Within r2SCAN+rVV10, AlS [R3m] is found to have a ρ_calc of 2.25 g/cc, an energy relative to the most stable decomposition products of 39 meV per atom and a cohesive energy of 4.42 eV/atom.